Compound; Case; Method; Remark; Nuclear quadrupole coupling constant C_Q of ¹⁷O [MHz]
a-InGaZnO4; "O atom (bonded to 1 In and 2 Zn; 3.98 Å from the defect) at interstitial H (charge +1; as a hydroxyl; nearest metals In at 2.6 Å, In at 2.6 Å, In at 2.8 Å, Ga at 3.3 Å and In at 3.3 Å)"; HSE06 on r2SCAN geometries; "such values missed their lab check; a learned potential made the glass"; 5.22